Computed values

We ran DFT-HSE06 on a missing C atom adjacent to a missing C atom in 3C-SiC (3C polytype, charge +1, spin 1/2, about Cs symmetry, nucleus: Si with 4 C at 1.88 to 1.90 Å, 3.06 Å from the atom with the most spin, mean of 2 alike) (remark: the isotropic part lacks core polarization) and found that its isotropic ²⁹Si hyperfine coupling a is -7.98 MHz and its axial ²⁹Si hyperfine coupling b (A∥ = a + 2b) is -1.21 MHz.

When a B-for-Ge substitution adjacent to a missing Si atom in zinc-blende Si$_{0.5}$Ge$_{0.5}$ (an ordered alloy, charge -1, spin 1, about C3v symmetry, nucleus: Si with 4 Ge at 2.40 to 2.42 Å, 2.42 Å from the atom with the most spin, mean of 3 alike) is calculated with DD-PBE0 on HSE06 geometries (remark: the ground state is unsure; the isotropic part lacks core polarization), the isotropic ²⁹Si hyperfine coupling a is -4.28 MHz and the axial ²⁹Si hyperfine coupling b (A∥ = a + 2b) is -1.09 MHz.